Calculations on AuCu2Al in F-43m with EAM (force field) yield a minimum optical phonon frequency ω_min at the Γ point (imaginary modes negative) of 117.8 1/cm.
Calculations on Ca2ScBiO6 in R-3 with MACE-MPA-0 (machine-learned potential) yield a minimum optical phonon frequency ω_min at the Γ point (imaginary modes negative) of 63.80 1/cm.
Calculations on K3Tl2AuO2Te in P-4m2 with SevenNet-0 (machine-learned potential) yield a minimum optical phonon frequency ω_min at the Γ point (imaginary modes negative) of -87.92 1/cm.
Calculations on GaAl3SbAs3 in P3m1 with DFT-PBEsol yield a minimum optical phonon frequency ω_min at the Γ point (imaginary modes negative) of 43.95 1/cm.
Calculations on Mg2Cd2ZnSe5 in R3m with MACE-MPA-0 (machine-learned potential) yield a minimum optical phonon frequency ω_min at the Γ point (imaginary modes negative) of 26.87 1/cm.
With MACE-MPA-0 (machine-learned potential), we obtain for FeRh6Pd in Pmm2 (remark: not the ground state) a minimum optical phonon frequency ω_min at the Γ point (imaginary modes negative) of 80.36 1/cm.
With DFT-HSE06, we obtain for YCuAlGa in Cmc2_1 a minimum optical phonon frequency ω_min at the Γ point (imaginary modes negative) of 96.75 1/cm.
Calculations on Au3Sn in Fm-3m with BEEF-vdW yield a minimum optical phonon frequency ω_min at the Γ point (imaginary modes negative) of 68.60 1/cm.